The (11-20) surface of bismuth indate (BiInO3) [#161] (t_film = 11.7 Å) was studied in hybrid DFT (HSE06), where its computed band gap equals 3.69 eV.

Within r2SCAN+D3(BJ), a 2D sheet of Mo3Ta2S5Se5 [#8] (1L nanosheet) is found to have a computed band gap of 0.00 eV.

CoTe [P4/nmm] was studied in hybrid DFT (HSE06), where its computed band gap equals 0.00 eV.

MnSn2O2Cl2 [C2/m] was studied in hybrid DFT (HSE06) (remark: not the ground state), where its computed band gap equals 2.71 eV.